{"compound": "decomposition of adsorbed MoN(CO) to adsorbed MoN and adsorbed CO on the Mo(110) surface", "method": "RPBE//rev-vdW-DF2", "remark": "the saddle is mainly another motion than the bond's breaking", "intrinsic activation energy of the surface step, from the adsorbed reactant [eV]": 0.62}
{"compound": "reaction SiN(CH3)2* → N(CH3)2* + Si* on Ru/Si-terminated CsCl-type RuSi(110)", "method": "r2SCAN+rVV10//rev-vdW-DF2", "remark": "the same calculation in rev-vdW-DF2 missed its lab check", "intrinsic activation energy of the surface step, from the adsorbed reactant [eV]": 1.48}